According to PBEsol, W₄Rh (space group I4/m, No. 87) (cell parameters taken from W₄Ag) has a ρ0 × λ (∥ c) of 7.314 10⁻¹⁶ Ω m².
According to vdW-DF-C09, RbHgAuS₂ (space group Cmme, No. 67) (remark: doubtful: it relaxed to a cell whose proportions differ from the given one's by over 8%) has a ΔHf of -0.68 eV/atom.
At the PBEsol level, Cu₂CdIn₂Se₅ (space group Cm, No. 8) shows a ΔHf of -0.43 eV/atom.
According to DD-r2SCANH, PbTiO₃ (space group Imma, No. 74) has a computed minimum direct band gap of 3.419 eV.